Simulation summary

TiCl4 adsorbed on fluorinated rutile TiO2(110), with 5.2 terminal F and 5.2 bridging F per nm², coverage 0.87 per nm², intact | r2SCAN+rVV10 (remark: the surface is metastable, as it has a lower form) | shortest nonbonded distance from adsorbate Ti to surface F 3.07 Å | largest change in Ti-Cl bond length on adsorption 0.011 Å